Computed values

Calculations on Nb6C3N2 (space group C2/m, #12) with r2SCAN yield an enthalpy of formation of -0.90 eV/atom.
With r2SCAN, we obtain for SnHfSr2O6 (space group C2/m, #12) an atomic volume of 13.5 Å3/atom.
Calculations on Ga2In3P4Sb (space group Cm, #8) with PET-OMAD-S (machine-learned potential) yield a longitudinal sound velocity vl (polycrystalline) of 4.650 km/s, a polycrystalline transverse sound velocity of 2.549 km/s and a Debye temperature from elastic constants of 290.2 K.
Calculations on β-molybdenum disilicide (space group P6_222, #180) (+2.4% (10-10) biaxial strain, out-of-plane dimension fixed) with PBEsol yield a lowest ω_opt(Γ) (< 0 if imaginary) of 187.8 1/cm.
With GW (G0W0 from r²SCAN), we obtain for SnSi3 (space group P-4m2, #115) (under uniaxial strain of -1.5% in the [100] direction) a calculated Eg (direct) of 0.901 eV.
Calculations on AlRuBa2O6 (space group Fm-3m, #225) (+1.5% shear, axes [110] and [001]) with r2SCAN (remark: not the ground state; without LO-TO splitting) yield a top zone-centre optical mode of 724 1/cm.
With r²SCAN+rVV10, we obtain for Ir2LaB2C (space group I4/mmm, #139) an atomic volume of 13.0 Å3/atom.
Calculations on SnPb4Te5 (space group R-3m, #166) ((0001)-plane biaxial strain: -3%) with GFN1-xTB (tight binding) yield an atomic volume of 28.6 Å3/atom.